With DFT (PBEsol), we obtain for Ba2IrZnO6 (Fm-3m, no. 225) a magnetic moment of 0.27 μB per atom. Calculations on Cs4ZnCdSb2H2 (Pm, no. 6) (-1% uniaxial strain along [001]) with HSE06 hybrid DFT yield a longest distance from Cd to its first shell of neighbours of 1.872 Å. With DFT (PBEsol), we obtain for Hg6SSeTe4 (P3m1, no. 156) a formation energy of -0.13 eV per atom. With DFT (PBEsol), we obtain for MgHf2Ni9 (P4/mmm, no. 123) (+1.6% biaxial strain in the (001) plane) a magnetic moment of 0.07 μB per atom. Calculations on K2NaUF6 (Fm-3m) with HSE06 hybrid DFT (remark: doubtful) yield a density of states within about 0.2 eV of the Fermi level of 0.876 states/eV per atom and a spin polarisation near the Fermi level of 96.37 %. With PBEsol+SOC, we obtain for CrSnS2 (R-3m, no. 166) (spins up-up-down) a magnetic moment of 0.24 μB per atom. Calculations on Ga5Al3Se7S (P3m1, no. 156) (+3% shear strain between [11-20] and [0001]) with HSE06+D3(BJ) yield a calculated band gap of 1.72 eV. With HSE06 hybrid DFT, we obtain for Rb4CuAu3O8 (Cm, no. 8) (at 1.5 GPa) a lattice constant a of 9.032 Å, a lattice constant b of 11.71 Å, a lattice constant c of 6.532 Å, a density of 5.761 g/cm³, a mean distance to the nearest neighbour of 2.134 Å and a shortest distance from Rb to its first shell of neighbours of 2.758 Å.